Calculated properties

crystal; symmetry; case; method; remark; result
HfTi2Sb; -; (001) film, around 8 Å in thickness, indices relative to the ordered structure's axes; HSE06; -; calculated electronic band gap 0.00 eV
AlB2N3; Pm; C substituting for N (site 4 of 6), 1 in 36; HSE06; doubtful: it includes the strain energy of another functional's geometry; substitution energy 3.73 eV
Fe6Co2PtNi; P4mm, tetragonal; -; PBEsol; -; heat of formation -0.02 eV atom⁻¹
ScBi2S4Cl; C2/m; (010) surface, 3.9 Å film; vdW-DF-cx; doubtful: it includes the strain energy of another functional's geometry; γ_surf 0.50 J/m2
CuSbTe; P2_13, cubic; P dopant on a Te site (PTe), 1 out of 8; r2SCAN+SOC; doubtful: it includes the strain energy of another functional's geometry; substitution energy 0.49 eV
Hf4FeSi; P4/mcc, tetragonal; -; GAM; doubtful: it includes the strain energy of another functional's geometry; heat of formation -0.37 eV atom⁻¹
Cu9SbAs2S12; I-42m; Ge substituting for As, 1 in 4; LDA; -; density of electronic states g(E) within roughly 0.4 eV on either side of the Fermi level 0.313 states/eV per atom
HfTiPt2Se8; C2, monoclinic; sheet, thickness of 2 layers; PBEsol; doubtful: the cells may differ in a second way, such as a distortion that only some of them made, so their differences needn't come from the stated change; VBM depth below vacuum 5.45 eV
InSc2AlO6; Cm, monoclinic; -; mBJ; doubtful; electron effective mass 1.59 mₑ
ordered In0.875Al0.125As; R3m, rhombohedral; neutral vacant As site (VAs) (site 7 of 8), 48-atom supercell, referenced to the pure elements; HSE06; doubtful: it includes the strain energy of another functional's geometry; formation energy 3.09 eV
CoNiCu2; P2/m, monoclinic; -; PBEsol; -; "cell parameter a 4.298 Å; cell length b 2.453 Å; lattice parameter c 4.365 Å; β (conventional cell) 109.8 °"
Zr2Ti3Ge4; P2_1/c, monoclinic; (010)-oriented surface, thickness t = 13.8 Å; PBEsol; -; γ_surf 2.30 J/m2
Fe5Pt2PdNi2; P4/mmm, tetragonal; (110)-oriented surface, thickness t = 3.7 Å; HSE06; doubtful: it includes the strain energy of another functional's geometry; γ_surf 1.94 J/m2
VMoIr6; P-6m2, hexagonal; neutral antisite Mo on the Ir sublattice (Mo_Ir) (site 2 of 2), 24-atom supercell, referenced to the pure elements; HSE06; doubtful: it includes the strain energy of another functional's geometry; formation energy 0.45 eV
Sr2SnS3; C2/c, monoclinic; (001)-oriented surface, thickness t = 15.9 Å; HSE06; -; calculated direct band gap 2.571 eV
Rh3Sn; Pm-3m, cubic; (111)-oriented surface, thickness t = 9.0 Å; PBEsol; -; γ_surf 1.56 J/m2